Compound; Symmetry; Theory; Remark; Result
HfAg5; P4/mmm; HSE06; without LO-TO splitting; highest Γ-point phonon frequency 155 cm^-1
tetragonal Mg₅STe₄; I4̄, tetragonal; r²SCAN+rVV10; -; atomic volume 30.9 Å3/atom
Nb3Ti4Mo; P4/mmm; r2SCAN; -; density of states N(E) averaged over approximately E_F ± 0.2 eV 1.722 states/eV per atom
orthorhombic LaAg₃Au; Imm2, orthorhombic; LDA; -; density of states N(E) averaged over approximately E_F ± 0.4 eV 0.430 states/eV per atom